Simulation summary

Calculations on Ni-doped Σ7 (321)[1̄11] symmetric tilt grain boundary in bcc Mo (areal solute density 1/0.93 nm⁻²) with RPBE (remark: the same calculation in r2SCAN missed its lab check) yield a minimum segregation energy over all sites, relative to a substitutional site in bulk Mo (negative if bound) of -1.17 eV.

Calculations on Ca at the coincidence interface of Mo(001) with TiN(001) (one solute atom per 0.79 nm², matched at 8:9 surface cells, rotated by 45°, TiN strained by -0.7% and -0.7%) with RPBE (remark: not checked against measurements; an idealized interface, with no sites tried inside the TiN) yield a minimum segregation energy over all sites, relative to a substitutional site in bulk Mo (negative if bound) of -2.38 eV.